1. CuAu12Zn7 in R-3: DFT-r2SCAN Cu 3d orbital occupancy per atom 9.8, centroid of the occupied Cu 3d PDOS (E$_{F}$ = 0) -2.49 eV, Au 5d orbital occupancy per atom 9.8, centroid of the occupied Au 5d PDOS (E$_{F}$ = 0) -4.88 eV, Zn 3d orbital occupancy per atom 10, centroid of the occupied Zn 3d PDOS (E$_{F}$ = 0) -7.74 eV
2. K2Zr(NH2)6 in R-3c: DFT-r2SCAN H 1s orbital occupancy per atom 0.4, centre of gravity of the occupied H 1s states with respect to the top of the valence band -6.00 eV
3. Nb2Pt9Ga in P4/mmm: DFT-r2SCAN Nb 4d orbital occupancy per atom 4.0, centroid of the occupied Nb 4d PDOS (E$_{F}$ = 0) -4.37 eV, Pt 5d orbital occupancy per atom 8.9, centroid of the occupied Pt 5d PDOS (E$_{F}$ = 0) -4.26 eV, Ga 4s orbital occupancy per atom 1.3, centroid of the occupied Ga 4s PDOS (E$_{F}$ = 0) -7.57 eV
4. Bi3CoO6 in Cmc21: r2SCAN+U O 2p orbital occupancy per atom 5.0, centre of gravity of the occupied O 2p states with respect to the top of the valence band -2.73 eV